DFT results

LiMg2Ag2 (space group Cmcm, No. 63), neutral V_{Mg} center, at the Mg-rich extreme by r²SCAN => ΔEf 0.76 eV
AgCd2AlO4 (space group I-42m, No. 121), neutral V_{O} center, at the O-rich extreme by r²SCAN => ΔEf 3.33 eV
Cs2Zn3S4 (space group Ibam), neutral Zn vacancy, Zn-rich by r²SCAN => ΔEf 3.54 eV
La3Rh2 (space group R-3, No. 148), neutral V_{Rh} center, at the Rh-rich extreme by r²SCAN => ΔEf 1.72 eV
PbTi2O6 (space group Pbcn), neutral O vacancy, O-rich by r²SCAN => ΔEf 1.54 eV
ordered ZnTe0.25Se0.75 (space group R3m, No. 160), neutral V_{Zn} center, at the Zn-rich extreme by r²SCAN+rVV10 => ΔEf 1.73 eV
Ti2GeN (space group P63/mmc), neutral Ge vacancy, Ge-rich by r²SCAN => ΔEf 1.47 eV
Sb2POF13 (space group P21/c), neutral Sb vacancy, Sb-rich by r²SCAN+rVV10 => ΔEf 12.35 eV
Mg3Bi2 (space group Ia-3), neutral Mg vacancy, Mg-rich by r²SCAN => ΔEf 2.19 eV
Ba2ZnP2 (space group Ibam, No. 72), neutral V_{Zn} center, at the Zn-rich extreme by r²SCAN => ΔEf 1.65 eV
BiScO4 (space group P2/c), neutral O vacancy, O-rich by r²SCAN => ΔEf 1.41 eV
KLaPdO3 (space group C2/m), neutral O vacancy, O-rich by r²SCAN => ΔEf 3.07 eV
RbDyCdSe3 (space group Cmcm, No. 63), neutral V_{Se} center, at the Se-rich extreme by r²SCAN+rVV10 => ΔEf 2.79 eV
CaLa8Ir4 (space group C2/m), neutral La vacancy, La-rich by r²SCAN => ΔEf 2.84 eV
Ti2GaC MAX phase (space group P63/mmc), neutral Ga vacancy, Ga-rich by r²SCAN => ΔEf 2.81 eV
Cd2GeTe4 (space group I-4), neutral Te vacancy, Te-rich by r²SCAN+rVV10 => ΔEf 1.74 eV
ErFeIr (space group Imma, No. 74), neutral V_{Fe} center, at the Fe-rich extreme by r²SCAN => ΔEf 1.96 eV
BaAuSb (space group P63/mmc), neutral Au vacancy, Au-rich by r²SCAN => ΔEf 0.87 eV
In6WO12 (space group R-3), neutral O vacancy, O-rich by r²SCAN => ΔEf 3.95 eV
ordered Mg0.75Zn0.25Se (space group P-43m, No. 215), neutral V_{Se} center, at the Se-rich extreme by HSE => ΔEf 4.26 eV
Ba2SnTe3 (space group C2/c, No. 15), neutral V_{Te} center, at the Te-rich extreme by r²SCAN+rVV10 => ΔEf 3.42 eV
ordered Cd0.75Zn0.25Te (space group P-43m, No. 215), neutral V_{Cd} center, at the Cd-rich extreme by r²SCAN+rVV10 => ΔEf 2.71 eV
Ag3BiTe4 (space group C2/m, No. 12), neutral V_{Te} center, at the Te-rich extreme by r²SCAN+rVV10 => ΔEf 1.12 eV
Ti2AlN (space group P63/mmc), neutral N vacancy, N-rich by r²SCAN => ΔEf 5.08 eV
Hf4Sn2CN (space group P-3m1, No. 164), neutral V_{N} center, at the N-rich extreme by r²SCAN => ΔEf 3.41 eV
Ba2HfO4 (space group I4/mmm), neutral O vacancy, O-rich by r²SCAN => ΔEf 6.70 eV
Mn3Co4Ge (space group I4/mmm, No. 139), neutral V_{Co} center, at the Co-rich extreme by r²SCAN => ΔEf 1.84 eV
Mg2IrGa (space group Fm-3m), neutral Mg vacancy, Mg-rich by r²SCAN => ΔEf -2.47 eV
Bi2W2O9 (space group Pbcn), neutral O vacancy, O-rich by r²SCAN => ΔEf 3.89 eV
CdGeI4 (space group C2/m), neutral Ge vacancy, Ge-rich by r²SCAN+rVV10 => ΔEf 1.79 eV
Zr3SnO8 (space group P2, No. 3), neutral V_{Zr} center, at the Zr-rich extreme by r²SCAN => ΔEf 16.29 eV
Sc2RhSn6 (space group Cmmm, No. 65), neutral V_{Sn} center, at the Sn-rich extreme by r²SCAN => ΔEf 1.06 eV